Computed values

According to r²SCAN, Y3Rh3In2 (P63/mcm) has a unit-cell parameter a of 8.158 Å and a lattice parameter c of 5.883 Å.